Compound	System	Functional	Remark	Result
loss of one H atom from adsorbed CCCCHO to the Ru(10-11) surface, leaving CCCCO* and H*	-	RPBE//rev-vdW-DF2	not checked against measurements	ΔE$_r$ (each adsorbed species calculated separately) 0.07 eV
cubic rocksalt (B1) Al$_{0.83}$Sc$_{0.17}$N with 16.7% gadolinium substitution on the cation sublattice	cell and ions relaxed to zero stress, single Al$_{32}$Sc$_8$Gd$_8$N$_{48}$ SQS cell	r²SCAN+rVV10	this method missed its lab check	energy difference from the wurtzite phase, E − E$_{wurtzite}$ 254.7 meV per formula unit